First-principles data

Calculations on Mn2AuN in P21/m with r2SCAN yield a shear modulus of elasticity of 47.7 GPa, a modulus of elasticity in tension of 127 GPa, a Poisson ratio of 0.33, a density ρ of 10.2 g/cm3, a bulk modulus B of 128 GPa and a universal anisotropy of 1.3.
With r2SCAN, we obtain for Ta4V2C3S3 in C2/c an unscreened plasma frequency of 2.48 eV, a root-mean-square Fermi velocity of 2.82 ×10⁵ m/s, a ρ0 × λ of 24.7 ×10⁻¹⁶ Ω m², a lowest free-carrier plasma energy of 1.52 eV, an ωp,max of 2.85 eV and a resistivity × MFP along the best axis of 18.8 ×10⁻¹⁶ Ω m².